First-principles data

When monoclinic LuYTl2Te3S in Pm is calculated with DFT-r2SCAN, the mean atomic volume is 32.4 Å³/atom.